wurtzite-stannite Ag2HgS4Sn, gold dopant on a mercury site
functional: the study of a defect (r2SCAN+rVV10, along one configuration coordinate)
defect's Huang-Rhys factor: 14.1
room-temperature width of the acceptor's emission band: 0.23 eV

In2S4Te in I4/m, cadmium dopant on an indium site
functional: the study of a defect (r2SCAN+rVV10, along one configuration coordinate)
defect's Huang-Rhys factor: 26.5
room-temperature width of the acceptor's emission band: 0.43 eV

Li4S5Zn3 in R3m, phosphorus dopant on a sulfur site
functional: the study of a defect (r2SCAN, along one configuration coordinate)
defect's Huang-Rhys factor: 18.8

La2TeO6 in P212121, Ca on La's site
functional: the study of a defect (r2SCAN, along one configuration coordinate)
defect's Huang-Rhys factor: 23.3

AlBeCuMgS4 in Pc, nickel dopant on a copper site
functional: the study of a defect (r2SCAN, along one configuration coordinate)
defect's Huang-Rhys factor: 20.2
room-temperature width of the acceptor's emission band: 0.44 eV

Li2Na2S5Zn3 in R3m, phosphorus dopant on a sulfur site
functional: the study of a defect (r2SCAN, along one configuration coordinate)
defect's Huang-Rhys factor: 14.2

ordered Mg0.5Cd0.5Te in P-4m2, antimony dopant on a tellurium site
functional: the study of a defect (r2SCAN+rVV10, along one configuration coordinate)
defect's Huang-Rhys factor: 16.5
room-temperature width of the acceptor's emission band: 0.36 eV

Sr3Te2Br2 in R-3m, Rb on Sr's site
functional: the study of a defect (r2SCAN+rVV10, along one configuration coordinate)
defect's Huang-Rhys factor: 41.3
room-temperature width of the acceptor's emission band: 0.45 eV